[LAK] PdPtSi2 (space group Pmc21) (remark: doubtful: it includes the strain energy of another functional's geometry): E_form = -0.44 eV/atom
[DFT-PBEsol] TiW3Si2C6 (space group No. 157): density of states N(E) averaged over approximately EF ± 0.4 eV = 0.433 states/eV per atom
[DFT-PBE] AlTa6SiC4 (space group No. 187), Ge_Si center, 1 in 4: lattice parameter along the a axis = 3.123 Å, length of lattice vector c = 18.78 Å, average nearest-neighbor distance at the 6-coordinate dopant site = 2.729 Å, change in cell volume per atom = 0.271 %
[PW91] In2TeSe (space group No. 160), free-standing 2D crystal, 1 layer (remark: doubtful): electron affinity (EA) = 4.24 eV
[DFT-PBE] HfWO4 (space group Pmn21), (100) surface, 4.5 Å film: specific surface energy = 1.59 J/m^2
[HSE03] tin(IV) oxide (SnO2) (space group No. 61), (010) face, 9.7 Å film: theoretical band gap Eg = 3.00 eV; vs measured: bulk SnO2 (phase not stated): band gap 3.6 eV (macroscopic bulk)
[DFT-PBE] YBiO3(11-20) (space group No. 156), 3.8 Å film: mean nearest-neighbour (NN) spacing = 2.149 Å, film thickness t from the outermost nuclear positions = 2.511 Å, closest atom–atom distance = 2.130 Å
[DFT (LDA)] YSc2InN4 (space group P2/m), neutral In-on-Sc antisite (site 1 of 2), 32-atom cell: theoretical largest gap near EF = 0.777 eV, theoretical energy separation between the highest filled and lowest empty states = 0.777 eV